tetragonal Ag₂InGaTe₄ (space group I-4, #82) | r²SCAN+rVV10 | density 5.95 g/cm³ | energy above competing phases 2 meV/atom | cohesive energy 3.07 eV/atom
Ba3In2Ge4 (space group P31m) | r2SCAN | density 5.64 g/cm³ | energy above competing phases 38 meV/atom | cohesive energy 3.54 eV/atom | states at Fermi level 0.39 per eV per atom
orthorhombic Cr₂B₃ (space group Cmcm, #63) | r2SCAN | density 5.69 g/cm³ | cohesive energy 5.48 eV/atom | states at Fermi level 0.438 per eV per atom; vs lab value: density = 5.6 g/cm³ (theoretical density)
cubic VCoP (space group F-43m, #216) | r2SCAN | density 6.15 g/cm³ | cohesive energy 4.83 eV/atom | states at Fermi level 0.725 per eV per atom
orthorhombic CoNi₂Ga₂Ge (space group Cmcm, #63) | r2SCAN | density 7.83 g/cm³ | energy above competing phases 16 meV/atom | cohesive energy 4.23 eV/atom | states at Fermi level 0.34 per eV per atom
cubic ErCoSb (space group F-43m, #216) | r2SCAN | density 9.16 g/cm³ | energy above competing phases 272 meV/atom | states at Fermi level 0.94 per eV per atom
orthorhombic TiSi₂O₃N₂ (space group Cmcm, #63) | r2SCAN | density 3.79 g/cm³ | energy above competing phases 281 meV/atom | cohesive energy 6.13 eV/atom
tetragonal YTaRu₄Sn₂ (space group P4/mmm, #123) | r2SCAN | density 11.28 g/cm³ | energy above competing phases -65 meV/atom | cohesive energy 5.95 eV/atom
orthorhombic Ac₂Te₃S₂ (space group Cmmm, #65) | r2SCAN | density 6.99 g/cm³ | energy above competing phases 29 meV/atom | cohesive energy 4.51 eV/atom | states at Fermi level 0.16 per eV per atom
orthorhombic ZnSiS₃ (space group C222₁, #20) | r²SCAN+rVV10 | density 3.06 g/cm³ | energy above competing phases 10 meV/atom | cohesive energy 3.96 eV/atom
NdOCl (space group P4/nmm) | PBE0 | density 5.82 g/cm³
orthorhombic Pd₃S (space group Cmcm, #63) | PBEsol | density 9.62 g/cm³ | energy above competing phases 6 meV/atom | states at Fermi level 0.28 per eV per atom; vs lab value: Pd3S (Ama2): density = 9.58 g/cm³ (single crystal)
tetragonal CaLaC₄ (space group I4₁/amd, #141) | r2SCAN | density 3.82 g/cm³ | energy above competing phases 54 meV/atom | cohesive energy 6.31 eV/atom | states at Fermi level 0.15 per eV per atom
tetragonal Be₂SnGeP₄ (space group P-4m2, #115) | r2SCAN | density 3.69 g/cm³ | energy above competing phases 21 meV/atom | cohesive energy 3.83 eV/atom
trigonal Rb₃KBa₂Cu₂ (space group P3, #143) | r2SCAN | density 2.28 g/cm³ | energy above competing phases 14 meV/atom | cohesive energy 1.88 eV/atom | states at Fermi level 0.78 per eV per atom
orthorhombic LiGaB₂O₅ (space group Ima2, #46) | r2SCAN | density 3.84 g/cm³ | energy above competing phases 88 meV/atom | cohesive energy 5.81 eV/atom
Mg3SiB4 (space group P-6m2) | r2SCAN | density 2.59 g/cm³ | energy above competing phases 93 meV/atom | cohesive energy 4.41 eV/atom | states at Fermi level 0.24 per eV per atom
HgGa2 (space group P-3m1) | r²SCAN+rVV10 | density 9.46 g/cm³ | energy above competing phases 111 meV/atom | cohesive energy 2.16 eV/atom | states at Fermi level 0.36 per eV per atom
orthorhombic Ho₂Ni₃Si₅ (space group Ibam, #72) | r2SCAN | density 7.31 g/cm³ | energy above competing phases -17 meV/atom | states at Fermi level 0.24 per eV per atom
tetragonal Dy₂MgCu₂ (space group P4/mbm, #127) | r2SCAN | density 7.49 g/cm³ | energy above competing phases -19 meV/atom | states at Fermi level 0.90 per eV per atom
tetragonal AlTaO₄ (space group I4₁/a, #88) | r2SCAN | density 7.86 g/cm³ | energy above competing phases 58 meV/atom | cohesive energy 6.95 eV/atom; vs lab value: AlTaO4 (alumotantite, Pbcn): density = 7.47 g/cm³
CuIn2AsTe2 (space group I-4m2) | r²SCAN+rVV10 | density 5.90 g/cm³ | energy above competing phases 2 meV/atom | cohesive energy 3.25 eV/atom
orthorhombic Mg₄HgCd₂ZnSb₁₆ (space group I222, #23) | r²SCAN+rVV10 | density 5.73 g/cm³ | energy above competing phases 47 meV/atom | cohesive energy 2.49 eV/atom
tetragonal Ti₄O₅ (space group I4/m, #87) | r²SCAN+U | density 4.74 g/cm³